Calculated properties

Compound & System & Theory & Remark & Result \\
\hline
a-InGaZnO (In:Ga:Zn = 5:1:3) with one O atom replaced by F & - & HSE06 (relaxed in HSE06) & a learned potential made the glass; not checked against measurements; the sites that gave a value needn't be typical; some of the neutral vacancies are shallow in r2SCAN, and may ionise in a larger cell & standard deviation over sites of the Fermi level, counted upwards from the conduction band minimum, at which the ion takes two electrons and parts into a neutral O vacancy and a distant ion (charge +1) 0.27 eV \\
hydroxylated monoclinic HfO$_{2}$(001) surface (7.6 bridging OH/nm²) & surface O atom (bonded to H and 2 Hf, and to Mg of the adsorbate; 0.2 Å above the adsorbate-free surface's top heavy atom) beside the adsorbed product of the step O-H* + MgCp2 → O-Mg(C5H5)* + CpH, coverage = 0.95/nm2 & r2SCAN ΔSCF on r2SCAN+rVV10 geometries & its lab check passed, but had no case like this; the product may have lower forms & binding energy E$_{b}$ of the oxygen 1s level with respect to the vacuum level of the surface without adsorbates (calibrated to one measured line) 537.03 eV; O 1s binding energy shift relative to the substrate peak 1.72 eV; O 1s BE shift from the substrate line (initial-state part only) 0.57 eV; relaxation contribution to the O 1s chemical shift with respect to the substrate peak 1.15 eV \\
4H-carborundum & defect pair of Ga on the Si site and O on the C site, 4H polytype, charge 0, spin 1/2, on the hexagonal site of Si and the quasi-cubic site of C, about C1 symmetry, nucleus: O with 2 Si at 1.76 Å and 1 Ga at 2.15 Å, part of the defect, 2.45 Å from the atom with the most spin & PBEsol on HSE06 geometries & - & ¹⁷O isotropic hyperfine coupling constant -235 MHz; anisotropic ¹⁷O hyperfine coupling constant b (A∥ = a + 2b) -5.90 MHz; net unpaired spin inside the atomic Voronoi polyhedron 0.090 electrons \\
Hf$_{0.5}$Zr$_{0.5}$O$_{2}$ (polar orthorhombic Pca2₁) doped with Sc on 12.5% of the cation sublattice and charge-balanced by vacancies on 3.12% of O sites & (111)-oriented film at -2% epitaxial strain, biaxial, one Hf$_{14}$Zr$_{14}$Sc$_{4}$O$_{62}$ special quasirandom structure, uniform switching through the t-phase & r2SCAN+rVV10 & this method missed its lab check; the polar phase is strongly distorted; real films switch at far lower fields & forward-switching intrinsic E$_{c}$, from the steepest gradient of the energy–polarization path 5.0 MV/cm; intrinsic E$_{c}$ from the steepest slope of the path (backward) 3.7 MV/cm \\
2L WSSe (SWSe–SeWS, AbA BcB stacking) & anion sites in capitals, lowest plane first, at a biaxial strain of -2% & r2SCAN+rVV10 & not checked against measurements & interlayer distance between facing atomic planes 3.359 angstrom; dipole potential step (upper vacuum relative to lower vacuum) -28.6 mV; interlayer shear frequency ω$_{S}$ in the rigid-layer model 13.7 1/cm; layer-breathing phonon frequency with the layers treated as rigid 25.8 1/cm; splitting between the two highest valence bands at K 37 meV; average electrostatic potential at the top-layer atoms relative to the bottom-layer atoms -27.0 mV \\
Ir(111)-(2×2) with 0.25 ML of O in fcc sites & C atom (bonded to 2 C and 2 Co) of intact adsorbed dicobalt hexacarbonyl tert-butylacetylene, coverage = 0.98/nm2 & r2SCAN on r2SCAN+rVV10 geometries & at best metastable, as a reacted form is lower & ground-state q$_{Bader}$(C) -0.14 e \\
the gas-phase addition MoO2Br2 + HCOOH → MoO(HCOO)(OH)Br2 & - & ωB97X-D3(BJ) & - & net atomic charge of Mo in the product from Hirshfeld population analysis 0.87 e \\
InMe3 adsorbed on amorphous Si3N4 with 4.3 F and 4.3 NH per nm² & coverage 0.86 × 10¹⁴ cm⁻², molecular state & r2SCAN+rVV10 & one small patch, and a learned potential made the glass; the surface is metastable, as it has a lower form & energy cost of deforming the surface to its adsorbed geometry 0.05 eV; adsorbate preparation energy 0.13 eV; E$_{int}$ between the deformed adsorbate and surface -1.02 eV; non-local van der Waals contribution to the adsorption energy -0.39 eV \\